Computed values

We ran vdW-DF-C09 on SrMoF6 (I4/m) (+2% uniaxial strain along [110], other dimensions held) and found that its total magnetic moment per atom is 0.25 Bohr magnetons per atom.
We ran SevenNet-l3i5 (machine-learned potential) on Ta2WAl3 (R-3m) and found that its G_Hill is 76.09 GPa, its Hill Young's modulus E_H is 198.8 GPa, its single-crystal elastic constant C11 is 263.2 GPa, its single-crystal elastic constant C12 is 129.0 GPa, its single-crystal elastic constant C13 is 107.0 GPa and its single-crystal elastic constant C33 is 331.1 GPa.
When the Zr-Ni-Al compound ZrNi6Al (P4/mmm) (+3% (110) biaxial strain) is calculated with GGA-PBEsol, the lowest ω_opt(Γ) (< 0 if imaginary) is 128.9 cm⁻¹.
We ran AM05 on potassium magnesium arsenide (KMg4As3) (P4/mmm) and found that its ΔE_f is -0.61 eV per atom.
When RbZnScBr6 (P312) is calculated with r²SCAN (remark: doubtful), the hole conductivity effective mass (directional harmonic mean) is 2.076 m_e.
We ran GGA-PBEsol on ZrHf3CN3 (Amm2) and found that its lowest ω_opt(Γ) (< 0 if imaginary) is 114.9 cm⁻¹, its e-ph coupling constant is 0.524 and its 300 K electron mean free path is 7.766 nm.
When C15 TiCr2 is calculated with MACE-MPA-0 (machine-learned potential) (remark: without LO-TO splitting), the highest Γ-point phonon frequency is 365 cm⁻¹.
When the Ti-Rh-Ir-In compound TiRhIrIn (F-43m) is calculated with PET-OMAD-S (machine-learned potential), the ΔE_f is -0.58 eV per atom.
When WNi6Zn (P4/mmm) (+2% biaxial strain in the (001) plane) is calculated with HSE (remark: without LO-TO splitting), the highest Γ-point phonon frequency is 279 cm⁻¹.
When NaZnAsO4 (sodium zinc arsenate) (I-4) (-1% strain applied along the [100] axis) is calculated with HSEsol, the theoretical direct gap E_g,dir is 5.147 eV.
When La3As2Bi (P-3m1) is calculated with r²SCAN, the average volume per atom is 32.0 Å3/atom.
When AlB3P2Sb2 (Cmm2) is calculated with PET-OMat-S (machine-learned potential) (remark: without LO-TO splitting), the highest Γ-point phonon frequency is 614 cm⁻¹.
We ran r²SCAN on AgGeNS (C2/c) and found that its ΔE_f is 0.14 eV per atom.
When NbZrGe2As2 (P4mm) is calculated with MACE-MPA-0 (machine-learned potential), the average volume per atom is 17.8 Å3/atom.
We ran HSE on MgLi2SnTe4 (I-4) (at 3 GPa) and found that its average volume per atom is 29.8 Å3/atom.
We ran SCAN on ordered W0.5Mo0.5Si0.5Ge1.5 (Cm) (+0.5% strain applied along the [100] axis) and found that its DOS within ~0.2 eV of E_F is 0.140 states/eV per atom.
We ran r²SCAN on the La-Ir-Ni compound LaIrNi (P-6m2) and found that its cell parameter a is 4.148 Å, its unit-cell edge length c is 4.113 Å, its density is 10.56 g/cm3 and its nearest-neighbor distance averaged over all atoms is 2.649 Å.
We ran BEEF-vdW on the Pt-Pd compound PtPd3 (Pmm2) and found that its DOS within ~0.2 eV of E_F is 2.373 states/eV per atom and its mean Fermi speed is 1.999 10⁵ m/s.
When FeAl (iron monoaluminide) (Imma) (2 GPa) is calculated with TPSS, the total magnetic moment per atom is 0.94 Bohr magnetons per atom.
We ran GGA-PBEsol on the Hf-Zr-Ni-Ga compound HfZrNiGa3 (R3m) and found that its average volume per atom is 15.6 Å3/atom.
When AgHg2InSe2S2 (Cm) is calculated with r2SCAN+SOC, the ΔE_f is -0.39 eV per atom.
When ordered In0.8Al0.2As (I-4m2) is calculated with HLE17 (remark: doubtful: the gap is so narrow that the bands may be inverted), the conduction-band effective mass is 0.02 m_e.
When Ga2BSb3 (Imm2) is calculated with optB88-vdW, the theoretical band gap is 0.00 eV.
When ordered In0.2Ga0.4Al0.4Sb (R3m) is calculated with r²SCAN, the conduction-band effective mass is 0.04 m_e.